With LAK + defect scattering theory, we obtain for a vacancy–carbon defect pair (V_{Al}–C_{i}) in tetragonal Al3Zr (zirconium trialuminide) [I4/mmm] (vacancy on the 4e Al site, in a hole beside the vacant site, D023 structure) (remark: not checked against measurements) a Tr(Δρ0)/(3c) (c → 0) of 24.7 μΩ cm per at.%. Calculations on a vacancy–oxygen defect pair (V_{Al}–O_{i}) in cubic Al2Lu [Fd-3m] with LAK + defect scattering theory (remark: not checked against measurements) yield a residual resistivity increase per at.% of defects, dilute limit of 36.1 μΩ cm per at.%. Calculations on an added Ag atom in CoSi2 [Fm-3m] (having taken the site of one Co, which it pushed off) with PBEsol + defect scattering theory (remark: not checked against measurements; less reliable, as a host atom has left its site) yield a residual resistivity increase per at.% of defects, dilute limit of 15.6 μΩ cm per at.%. With r2SCAN + defect scattering theory, we obtain for N at a vacancy of Cu near Cu on Al's site in trigonal Cu2Al3 [P-3m1] (single substitution at one Al site, Wyckoff 2d) (remark: not checked against measurements) a Tr(Δρ0)/(3c) (c → 0) of 38.7 μΩ cm per at.%, a Δρ0,a/c in the dilute limit of 35.3 μΩ cm per at.% and an out-of-plane (c-axis) residual resistivity per at.%, dilute limit of 45.5 μΩ cm per at.%.